First-principles data

Task: estimate the r2SCAN+rVV10//rev-vdW-DF2 result for the bond scission of adsorbed CH2CHCHCH2 that gives CH2CHCHCH* and H* on molybdenum (110) (remark: not checked against measurements).
Answer: energy change of the surface reaction, each species adsorbed on its own -0.48 eV

Task: estimate the rev-vdW-DF2//r2SCAN+rVV10 result for the reaction O-H* + GaCl3 → O-GaCl2* + HCl on amorphous SiO2 with 4.1 OH/nm² (in-plane cell area 1.45 nm²) (remark: not checked against measurements; one patch of a glass that a learned potential made; the reference surface relaxed to a lower form; the slab has a lower form).
Answer: ΔE_rxn (separated reactants → adsorbed products) -0.36 eV, overall reaction energy, separated reactants to separated products -0.03 eV and gaseous product desorption energy 0.33 eV

Task: estimate the r2SCAN+rVV10//rev-vdW-DF2 result for the dissociation of adsorbed CH3CH2I into adsorbed CH2CH2I and H on CH3-precovered Ru(0001) (5.9 CH3 per nm²) (slab cell with a surface area of 1.02 nm²) (remark: not checked against measurements; an adsorbed state may be short-lived).
Answer: energy change of the surface reaction, each species adsorbed on its own 0.14 eV

Task: estimate the rev-vdW-DF2//r2SCAN+rVV10 result for the reaction OH* + PhCOOH → C7H5O2* + H2O (PhCOOH = benzoic acid) on amorphous HfO2 with 6.7 OH/nm² (in-plane cell area 1.19 nm²) (remark: not checked against measurements; one patch of a glass that a learned potential made).
Answer: ΔE_rxn (separated reactants → adsorbed products) -1.40 eV and energy of the separated products relative to the separated reactants, with surface annealing -0.50 eV

Task: estimate the r2SCAN+rVV10//rev-vdW-DF2 result for the reaction CHCHCCCHC* → CHCHC* + CCHC* on Ir(211) (remark: not checked against measurements).
Answer: energy change of the surface reaction, each species adsorbed on its own -0.62 eV

Q: What does RPBE//rev-vdW-DF2 give for the conversion of adsorbed CH2CHCH and adsorbed oxygen into adsorbed CHCHCH and adsorbed OH on Ni(111) (remark: not checked against measurements)?
A: The energy change of the surface reaction, each species adsorbed on its own is 0.13 eV.

Task: estimate the r2SCAN+rVV10 result for the reaction C4H7O2* + H* → nPrCOOH at a full inhibitor layer of butanoic acid (bound by nPrCOOH + NH2* → C4H7O2* + NH3; 4.3 per nm²) on amorphous Si3N4 with surface densities of 4.3 NH2 and 4.3 NH per nm² (in-plane cell area 1.16 nm²) (remark: this method missed its lab check on layers' densities and losses; its edge-sharing tetrahedra may be unusually reactive; one patch of a glass that a learned potential made; the slab has a lower form).
Answer: reaction energy with products adsorbed 2.59 eV, E_rxn, separated final state 4.39 eV and gaseous product desorption energy 1.80 eV

Q: What does rev-vdW-DF2 give for the reaction CH2CHCHC* → CHCHCHC* + H* on Al/Ni-terminated NiAl(110) (remark: not checked against measurements)?
A: The energy change of the surface reaction, each species adsorbed on its own is -0.01 eV.

Task: estimate the optB88-vdW//r2SCAN+rVV10 result for the reaction MoF6 → MoF5* + F* (with further changes of bonds) on clean (001) surface of C54-type TiSi2 (in-plane cell area 1.57 nm²) (remark: not checked against measurements; other bonds change too; the slab has a lower form).
Answer: ΔE_rxn (separated reactants → adsorbed products) -4.94 eV

Task: estimate the r2SCAN+rVV10//rev-vdW-DF2 result for the reaction Rh(cyclo[CH2CH2CHCHCH2CHCHCH])(acac)* → Rh(acac)* + cyclo[CH2CH2CHCHCH2CHCHCH]* on Rh(211) (acac: acetylacetonate) (remark: this method puts whole depositions too far uphill; the slab's lower magnetic state isn't used).
Answer: energy change of the surface reaction, each species adsorbed on its own -0.24 eV

Q: What does r2SCAN+rVV10//rev-vdW-DF2 give for the elementary step Al(C2H5)3Cl* + Rh(PF3)2* → Al(C2H5)2Cl* + Rh(C2H5)(PF3)2* on Al/Rh-terminated RhAl(110) (remark: this method puts whole depositions too far uphill)?
A: The energy change of the surface reaction, each species adsorbed on its own is -0.49 eV.

Q: What does rev-vdW-DF2 give for SiCl2I2(ads) → SiClI2(ads) + Cl(ads) on Si-terminated Mo3Si(110) (remark: not checked against measurements)?
A: The energy change of the surface reaction, each species adsorbed on its own is -0.37 eV.

Task: estimate the optB88-vdW//r2SCAN+rVV10 result for the reaction Si-H* + GeH4 → Si-GeH3* + H2 on H-terminated Si(100)-(2×1), one H per surface dimer atom (in-plane cell area 1.18 nm²) (remark: not checked against measurements).
Answer: reaction energy (from the separated reactants to the separated products, with the product in its lowest form found) -0.39 eV

Q: What does r2SCAN+rVV10 give for the ligand transfer F* + SiCl4 → Cl* + SiFCl3, which hands Cl to a top Zr atom (originally bonded to 6 F) on β-ZrF4 (100) facet (1.54 nm² slab cell) (remark: not checked against measurements; the product has a lower form)?
A: The overall reaction energy, separated reactants to separated products is 0.04 eV and the energy change on desorption of the gaseous product is 0.76 eV.

Task: estimate the r2SCAN+rVV10 result for the reaction SiH2(g) + H* → SiH3* (insertion in a surface bond) at a surface Si atom on H-terminated Si0.5Ge0.5(001)-(2×1), pseudomorphically strained to Si (−2.0%) (in-plane supercell area 2.36 nm²) (remark: not checked against measurements; a structure isn't fully relaxed; one random arrangement of the alloy).
Answer: product energy referenced to the separated reactants -2.99 eV

Q: What does r2SCAN+rVV10//rev-vdW-DF2 give for the elementary step AlH(CH3)2* + ScBr3* → AlH(CH3)2Br* + ScBr2* on Al/Sc-terminated Al3Sc(111) (remark: this method puts whole depositions too far uphill)?
A: The energy change of the surface reaction, each species adsorbed on its own is 0.92 eV.

Task: estimate the r2SCAN+rVV10//rev-vdW-DF2 result for the reaction SiF* → F* + Si* on Ru/Si-terminated CsCl-type RuSi(110) (remark: not checked against measurements).
Answer: energy change of the surface reaction, each species adsorbed on its own 1.11 eV

Task: estimate the r2SCAN+rVV10 result for the reaction SiH(NMe2)3 → Si(NMe2)3* + H* (SiH(NMe2)3 = tris(dimethylamino)silane) at a full inhibitor layer of butanethiol (bound by BuSH → C4H9* + S* + ½ H2; 2.7 per nm²), less one molecule per cell, on clean W(110) surface (in-plane cell area 1.48 nm²) (remark: not checked against measurements; the inhibitors move aside, over an unknown barrier).
Answer: ΔE_rxn (separated reactants → adsorbed products) -2.15 eV